Computed values

AuF12Na6 (P-1) | r²SCAN shifted to the HSE06 gap | calculated absorption onset relative to the band gap 0.02 eV | photon energy at which the direct absorption coefficient reaches 10 μm⁻¹ 2.50 eV | optical absorption coefficient for vertical transitions at a wavelength of 589 nm 0.00 per μm | limiting efficiency of a 0.5-micrometre-thick solar cell based on the direct absorption spectrum 13.8 %